With DFT-r2SCAN, we obtain for Fe2RhPt5 [#55] a minimum Fe–Pt interatomic distance of 2.70 Å, a minimum Fe–Rh interatomic distance of 2.71 Å and a shortest Pt–Pt distance of 2.73 Å.
Calculations on C13H9IN2O6 [P-1] with r²SCAN+rVV10 yield a minimum H–O interatomic distance of 1.00 Å, a minimum C–H interatomic distance of 1.08 Å, a minimum H–N interatomic distance of 1.08 Å, a minimum C–O interatomic distance of 1.22 Å, a minimum O–N interatomic distance of 1.22 Å and a shortest C–C distance of 1.38 Å.